Calculations on PbSi4C5 (space group I-4, tetragonal) with GFN1-xTB (tight binding) (remark: without LO-TO splitting) yield a maximum zone-center phonon frequency (no LO-TO splitting) of 743 cm^-1.
Calculations on HfZrO4 (hafnium zirconate) (space group Pc, monoclinic) with r²SCAN (remark: without LO-TO splitting) yield a maximum zone-center phonon frequency (no LO-TO splitting) of 759 cm^-1.
Calculations on Ga3PSb2 (space group I-4m2, tetragonal) (lattice fixed to that of In3PSb2) with r²SCAN (remark: without LO-TO splitting) yield a maximum zone-center phonon frequency (no LO-TO splitting) of 255 cm^-1.
With SevenNet-0 (machine-learned potential), we obtain for RuCo2PtSi4 (space group R-3m, rhombohedral) (remark: doubtful: it relaxed to a cell whose proportions differ from the given one's by over 8%; without LO-TO splitting) a maximum zone-center phonon frequency (no LO-TO splitting) of 304 cm^-1.
With GGA-PBEsol, we obtain for NaLiS2 (space group P3m1, trigonal) (remark: without LO-TO splitting) a maximum zone-center phonon frequency (no LO-TO splitting) of 456 cm^-1.
With GGA-PBE, we obtain for Mg2ZnO3 (space group P-6m2, hexagonal) (uniaxially strained by -1.2% along [1-100]) (remark: without LO-TO splitting) a maximum zone-center phonon frequency (no LO-TO splitting) of 567 cm^-1.
With GGA-PBE, we obtain for Na6Cl5Br (space group Cmmm, orthorhombic) (-0.5% equibiaxial strain in (010)) (remark: without LO-TO splitting) a maximum zone-center phonon frequency (no LO-TO splitting) of 198 cm^-1.
With MACE-MPA-0 (machine-learned potential), we obtain for WMo (space group Cmmm, orthorhombic) (uniaxially strained by +1.5% along [001]) (remark: without LO-TO splitting) a maximum zone-center phonon frequency (no LO-TO splitting) of 222 cm^-1.
Calculations on YNbO4 (yttrium orthoniobate) (space group Imm2, orthorhombic) with SevenNet-0 (machine-learned potential) (remark: without LO-TO splitting) yield a maximum zone-center phonon frequency (no LO-TO splitting) of 849 cm^-1. When YNbO4 (M fergusonite (monoclinic), C2/c) is measured, the highest zone-centre phonon is 832 cm⁻¹ (Raman-active modes only, Raman spectroscopy).
Calculations on KBe2BO3F2 (space group R32, rhombohedral) (at p = 15 GPa) with GGA-PBEsol (remark: without LO-TO splitting) yield a maximum zone-center phonon frequency (no LO-TO splitting) of 1313 cm^-1.
Calculations on ScCu2 (space group I4/mmm, tetragonal) (at p = 10 GPa) with PET-OMAD-S (machine-learned potential) (remark: without LO-TO splitting) yield a maximum zone-center phonon frequency (no LO-TO splitting) of 299 cm^-1.
With MACE-MPA-0 (machine-learned potential), we obtain for Al2NP (space group P3m1, trigonal) (-0.75% equibiaxial strain in (10-10)) (remark: without LO-TO splitting) a maximum zone-center phonon frequency (no LO-TO splitting) of 653 cm^-1.